Compound	Symmetry	System	Method	me* [m₀]
C2H6Cl2STe	P21	-	r²SCAN+D3(BJ)	2.32
CaSiSeO6	P312	-	TASK	0.89
Cs2GeClBr3	Immm	-	HSE06	0.21
CuLa3S7Zr	P63	biaxially strained by +2.4% in the (10-10) plane	HISS	0.86